First-principles data

Within DFT-r2SCAN, Sr3Ni4Ge4 (space group I-43m, cubic) (remark: metallic, and in good metals electrons carry most of the heat) is found to have a bulk over shear modulus of 1.67, a longitudinal sound speed of 4.91 km/s, a transverse sound speed of 2.84 km/s, a mean sound speed of 3.15 km/s, a Debye temperature of 351 K and a minimum lattice thermal conductivity of 0.82 W/(m K). lizardite-2H1 (Mg3Si2O5(OH)4) was studied in r²SCAN+rVV10, where its bulk over shear modulus equals 2.22, its longitudinal sound speed equals 6.93 km/s, its transverse sound speed equals 3.68 km/s, its mean sound speed equals 4.11 km/s, its Debye temperature equals 573 K and its minimum lattice thermal conductivity equals 1.7 W/(m K). In experiments on Mg3Si2O5(OH)4 (serpentine), the longitudinal speed of sound is 6.63 km/s, the transverse speed of sound is 3.74 km/s and the Debye temperature is 540 K (from elastic constants). Within DFT-r2SCAN, Tl6UO12 (space group R-3) is found to have a bulk over shear modulus of 3.82, a longitudinal sound speed of 4.20 km/s, a transverse sound speed of 1.85 km/s, a mean sound speed of 2.09 km/s, a Debye temperature of 257 K and a minimum lattice thermal conductivity of 0.75 W/(m K). RhPd2Zn3Ga3 (space group P-62m) was studied in DFT-r2SCAN (remark: metallic, and in good metals electrons carry most of the heat), where its bulk over shear modulus equals 3.95, its longitudinal sound speed equals 4.26 km/s, its transverse sound speed equals 1.85 km/s, its mean sound speed equals 2.09 km/s, its Debye temperature equals 255 K and its minimum lattice thermal conductivity equals 0.74 W/(m K).